- V6SnGe (space group #200), Sb dopant on a Sn site, sublattice concentration 1/4: r2SCAN ΔE_sub -0.71 eV
- γ-trititanium pentoxide, F dopant on an O site (site 1 of 3), sublattice concentration 1/20: HSE06 (remark: doubtful: it includes the strain energy of another functional's geometry) ΔE_sub 0.72 eV